First-principles data

| crystal | space group | case | theory | net moment [μB/atom] | experiment |
|---|---|---|---|---|---|
| cubic MnGe | P2₁3, No. 198 | FM configuration | AM05 | 0.91 | MnGe (B20, P213): saturation moment per atom 0.95 μB (in a saturating field, 5 K, approximate; field-induced technical saturation above about 13 T, helimagnet, magnetization curves) |
| MnFe2PdPt2 | P4mm | on the lattice of MnFe2PdNi2 | r2SCAN-L | 1.76 | - |